First-principles data

We ran RPBE-D3(0) on r2SCAN+rVV10 geometries on one HCl molecule on free-standing graphene with a hexavacancy formed by removing one six-membered ring (remark: r2SCAN+rVV10 missed its lab check on the few such cases measured; one such state, which may not be the lowest) and found that its energy relative to the free gas (dissociated and chemisorbed) is -4.61 eV.